Simulation summary

formula & space group & case & functional & result \\
\hline
IrPt2PdSi4 & Pm & -0.8% uniaxial strain along [001] & PET-OMAD-S (machine-learned potential) & energy relative to the unstrained cell 0.563 meV/atom; uniaxial stress, positive in tension -1.492 GPa \\
Li2AgAsI6 & R-3 & at 2 GPa & PBEsol & computed smallest direct gap 1.873 eV \\